Simulation summary

With DFT (PBEsol), we obtain for Cd2 Zr1 (I4/mmm) (biaxial ε∥ = +3%, (001) plane) a lowest zone-centre optic mode frequency (negative when imaginary) of 100.2 1/cm.
With DFT (r2SCAN), we obtain for O6 Si2 Sn1 (C222) (biaxial ε∥ = -1.5%, (100) plane) (remark: doubtful) a mh* (harmonic average over directions) of 2.776 mₑ.
Calculations on GeSi4C (P3m1) with DFT (r2SCAN) yield a near-Fermi-level density of states (DOS, window half-width ≈ 0.2 eV) of 0.040 states/eV per atom.
Calculations on C3 Cr1 Nb1 Ta1 (Amm2) (in the ferromagnetic phase) with DFT (PBE) yield a maximum local spin moment of 2.352 μ_B.
Calculations on Al1 K1 Mo2 O8 (P-3m1) (biaxial ε∥ = +1.2%, (0001) plane) with DFT (PBE) yield a volume of 17 Å³/atom.
With rVV10, we obtain for Pt2 S2 Se1 Te1 (P3m1) an E_f of 0.0 eV per atom.
With PBE+U, we obtain for Co1 K1 O4 Sb1 (R-3) a volume of 17 Å³/atom.
Calculations on Ba4Hf3ZrS12 (P-1) (-1% uniaxial strain along [001]) with DFT (r2SCAN) yield a volume of 25 Å³/atom.